Calculated properties

crystal  system  functional  remark  result
amorphous HfAl2O5  reaction Hf-O + HCl → Hf-Cl + H-O of one molecule with one Hf-O bond, at one 3.89 Å bond picked for a low transition state and for a low product, with the attacked Hf bonded to 6 O, and the leaving O to 1 Al and 2 Hf at angles of 64°, 67° and 134° to the bond, in the product  r²SCAN+rVV10  a learned potential made the glass; other bonds change too; the molecule falls apart with no barrier; the attacked bond doesn't fully break  net Bader charge of the hafnium atom under attack 2.60 e; AIM charge on the departing oxygen atom -1.44 e; q_Bader(Cl of the molecule) -0.71 e; net Bader charge on the transferring H 0.62 e
Hf2Si2O5N2 in non-crystalline form  reaction Hf-N + H2 → Hf-H + H-N of one molecule with one Hf-N bond, molecule alongside one representative 2.46 Å linkage but not yet reacted, for attack on Hf (linked to 5 O, 3 N) with N leaving (linked to 1 Si, 3 Hf, at 94°/94°/127° to the bond)  r²SCAN+rVV10  a learned potential made the glass  net Bader charge of the hafnium atom under attack 2.54 e; AIM charge on the departing nitrogen atom -1.91 e; Bader charge q of the attacking H from the incoming molecule 0.03 e; net Bader charge on the transferring H -0.07 e